Formula, Symmetry, Functional, Volume [Å³ per atom]
Ba4N2S, "Fd-3m, no. 227", PBEsol+D3(BJ), 29.3